CuHoAs2 (P4/nmm)
functional: DFT-r2SCAN
DOS within ~0.2 eV of E_F: 0.302 states/eV per atom
spin polarisation of the electronic states near the Fermi level: -25.47 %
highest spin magnetic moment among all atomic sites: 3.832 μ_B